| compound | symmetry | theory | effective mass of electrons [m0] |
|---|---|---|---|
| Li4Tb3SbS8 | R-3m | r²SCAN | 0.59 |
| Fr2NaAlF6 | R-3m | r²SCAN | 0.41 |
| PbHg3F8 | Pm-3m | r²SCAN | 2.10 |
| CsPbErBr6 | P312 | r²SCAN+rVV10 | 1.50 |
| C8H20BNaO4 | P2_12_12 | r²SCAN+rVV10 | 1.60 |
| CrPaTaO6 | C2/c | r²SCAN+U | 9.10 |
| Ag3RhCl6 | P2_1/c | r²SCAN | 2.00 |
| BaNiB2O5 | P1 | r²SCAN+U | 28.00 |
| Na3ScBr6 | P-31c | r²SCAN+rVV10 | 20.00 |
| PbV(PO4)2 | C2/m | r²SCAN+U | 6.20 |
| CuHgSCl | Pbam | r²SCAN+rVV10 | 0.33 |
| 1:2 ordered perovskite Ba3CoNb2O9 | - | r²SCAN+U | 0.88 |
| NaCaInBr4 | Imma | r²SCAN+rVV10 | 1.40 |
| CuIn3Sb2Te2 | P-4m2 | r²SCAN+rVV10 | 0.03 |
| RuOF | P4_2/m | r²SCAN | 8.80 |
| AgGe2O2(AsO4) | C2/c | r²SCAN | 1.40 |